Calculated properties

HSE predicts that a (110)-oriented surface of BaGeP<sub>2</sub> (No. 122) (15.2 Å film) has an electron affinity (EA) of 2.66 eV.
PBEsol+D3(BJ) predicts that a two-dimensional (2D) nanosheet of InGa<sub>3</sub>Se<sub>4</sub> (No. 10) (1 layer) (remark: doubtful) has an electron affinity (EA) of 3.96 eV.
HSE predicts that a two-dimensional (2D) nanosheet of Hf<sub>3</sub>Zr<sub>2</sub>S<sub>9</sub>Te has an electron affinity (EA) of 4.89 eV.
Measurements on AgCl (Fm-3m) find an electron affinity of 3 eV. rev-vdW-DF2 predicts that a (11-20)-oriented surface of silver monochloride (AgCl) (No. 160) (6.3 Å film) has an electron affinity (EA) of 4.74 eV.
HLE16 predicts that a (001)-oriented surface of KLiO (No. 64) (12.8 Å film) has an electron affinity (EA) of 1.63 eV.
GGA-PBEsol predicts that the (010) surface of GaAlN2 (Cm) (7.9 Å film) has an electron affinity (EA) of 3.57 eV.
HSE gives the (010) surface of InAlN2 (Pna21) (10.0 Å film) an electron affinity (EA) of 3.74 eV.
WC gives a (100) film of Ba2OHI (about 12 Å thick (on the ordered crystal's own axes), with Sr for the outermost Ba) an electron affinity (EA) of 1.08 eV.